Calculations on K2La2V3O10 (I4/mmm) with CHGNet 0.3.0 (machine-learned potential) (remark: without LO-TO splitting) yield a highest phonon wavenumber at q = 0 (without LO–TO splitting) of 812 cm⁻¹.
Calculations on ordered Ge0.5Si0.5C (P-4m2) with PBE (remark: without LO-TO splitting) yield a highest phonon wavenumber at q = 0 (without LO–TO splitting) of 762 cm⁻¹.
With LDA, we obtain for TaNbBi2 (Imm2) a compression modulus of 131 GPa.
Calculations on Sc2AlN3 (P-3m1) (P-3m1 order with 33% unlike pairs) with MACE-MPA-0 (machine-learned potential) yield an atomic volume of 10.5 Å³/atom.